DFT results

crystal & symmetry & method & result \\
\hline
BaLi₄As₂ & R3̄m & PET-OMAD-S (machine-learned potential) & lowest optical phonon at the zone centre (negative if imaginary) 77.63 cm⁻¹ \\
TaCu₃S₂Te₂ & Cmm2 & r²SCAN & bulk modulus 38 GPa \\